DFT results

DFT-r2SCAN gives tetragonal Zr3Sb (I-4) a DOS within ~0.4 eV of E_F of 0.761 states/eV per atom.
DFT-r2SCAN gives monoclinic ordered Be2MgSe0.5Te2.5 (Cm) (pressure: 3 GPa) (remark: doubtful) a m_e* of 0.37 m0.